First-principles data

r2SCAN+rVV10 predicts that BaCu2As2 (space group I4/mmm) has a smallest principal plasma frequency ħω_p of 3.40 eV, an integrated solar absorptance A_sol of an optically flat surface of 49 %, a localised surface plasmon Q factor (−ε_1/ε_2) for 633 nm light of 0.00, a reflectance R at λ = 633 nm of 36 %, a luminous transmittance in daylight (10 nm film) of 60 % and a difference in %R between polarizations (λ = 633 nm) of 49 points.
r2SCAN meta-GGA gives Zr2CBr2 (space group P-3m1) a smallest principal plasma frequency ħω_p of 0.36 eV, an integrated solar absorptance A_sol of an optically flat surface of 55 %, a localised surface plasmon Q factor (−ε_1/ε_2) for 633 nm light of 0.00, a reflectance R at λ = 633 nm of 39 % and a luminous transmittance in daylight (10 nm film) of 74 %.
r2SCAN+rVV10 gives Ti2O3F (space group C2/m) a smallest principal plasma frequency ħω_p of 1.08 eV, an integrated solar absorptance A_sol of an optically flat surface of 69 %, a localised surface plasmon Q factor (−ε_1/ε_2) for 633 nm light of 0.95, a reflectance R at λ = 633 nm of 33 % and a difference in %R between polarizations (λ = 633 nm) of 74 points.
r2SCAN meta-GGA gives Pb2MgReO6 (space group Fm-3m) a smallest principal plasma frequency ħω_p of 2.34 eV, an integrated solar absorptance A_sol of an optically flat surface of 76 %, a luminous transmittance in daylight (200 nm film) of 65 %, a reflectance R at λ = 633 nm of 19 %, a localised surface plasmon Q factor (−ε_1/ε_2) for 633 nm light of 0.00 and a difference in %R between polarizations (λ = 633 nm) of 0 points.
GGA-PBEsol gives Nb5N7 (space group Immm, no. 71) (wavelength: 633, thickness: 200) a smallest principal plasma frequency ħω_p of 1.58 eV, a reflectance R at λ = 633 nm of 33 %, a localised surface plasmon Q factor (−ε_1/ε_2) for 633 nm light of 0.00, a CIE L* of 69, a red–green coordinate a* of -3 and a CIE 1976 colour parameter b* of -5.
GGA-PBEsol gives ScYP (space group Pnma, no. 62) (wavelength: 633, thickness: 10) a smallest principal plasma frequency ħω_p of 2.00 eV, a second-highest principal plasma energy divided by the highest of 0.87, a reflectance R at λ = 633 nm of 36 %, a localised surface plasmon Q factor (−ε_1/ε_2) for 633 nm light of 0.00, a CIE L* of 68 and a red–green coordinate a* of 0.00.
r2SCAN+rVV10 predicts that Hg4BClF3 (space group Pm, no. 6) has a smallest principal plasma frequency ħω_p of 0.20 eV, an integrated solar absorptance A_sol of an optically flat surface of 55 %, a localised surface plasmon Q factor (−ε_1/ε_2) for 633 nm light of 0.35 and a reflectance R at λ = 633 nm of 43 %.
r2SCAN meta-GGA predicts that Sn2Cd2Ba (space group I4/mmm, no. 139) (wavelength: 508, thickness: 10) has a smallest principal plasma frequency ħω_p of 2.80 eV, a reflectance R at λ = 508 nm of 55 %, a localised surface plasmon Q factor (−ε_1/ε_2) for 508 nm light of 0.20, a CIE L* of 79, a red–green coordinate a* of 0.00 and a CIE 1976 colour parameter b* of 0.00.
GGA-PBEsol predicts that Au4Sr5 (space group P2_1/c, no. 14) (wavelength: 633, thickness: 10) has a smallest principal plasma frequency ħω_p of 2.27 eV, a second-highest principal plasma energy divided by the highest of 0.92, a reflectance R at λ = 633 nm of 68 %, a localised surface plasmon Q factor (−ε_1/ε_2) for 633 nm light of 0.98, a CIE L* of 86 and a red–green coordinate a* of -10.
r2SCAN+rVV10 predicts that CaY2Te2Se (space group Immm) has a smallest principal plasma frequency ħω_p of 3.38 eV, an integrated solar absorptance A_sol of an optically flat surface of 56 %, a localised surface plasmon Q factor (−ε_1/ε_2) for 633 nm light of 0.00, a reflectance R at λ = 633 nm of 24 %, a luminous transmittance in daylight (200 nm film) of 3 % and a difference in %R between polarizations (λ = 633 nm) of 35 points.
GGA-PBEsol gives Al2Pt2Sr (space group I4/mmm, no. 139) (wavelength: 633, thickness: 10) a smallest principal plasma frequency ħω_p of 4.76 eV, a reflectance R at λ = 633 nm of 72 %, a localised surface plasmon Q factor (−ε_1/ε_2) for 633 nm light of 1.10, a CIE L* of 86, a red–green coordinate a* of -5 and a CIE 1976 colour parameter b* of 21.
r2SCAN+rVV10 gives Au4Ca5Te3 (space group P-3m1, no. 164) a smallest principal plasma frequency ħω_p of 0.25 eV and an integrated solar absorptance A_sol of an optically flat surface of 63 %.